Simulation summary

Compound & Space group & Case & Method & Remark & Result & observed \\
\hline
AsSeI & P21/c & on the r2SCAN+rVV10 structure & PBE0 & it relaxed far from the starting structure & calculated minimum direct band gap 2.78 eV & - \\
Fe$_2$CoGa & F$\bar{4}$3m, cubic & - & OFR2 & - & net magnetization 1.34 Bohr magnetons per atom & Fe2CoGa (L2_1, Fm-3m): saturation moment per atom = 1.27 μB \\
Mn2Al3Si3O11(OH)3 & P21/m & - & LAK & in its own antiferromagnetic order & net magnetization 0.00 Bohr magnetons per atom & - \\
eitelite Na$_2$Mg(CO$_3$)$_2$ & - & - & MS2 & - & C$_{33}$ 106 GPa; C$_{44}$ 23.4 GPa; C$_{66}$ 68.7 GPa & - \\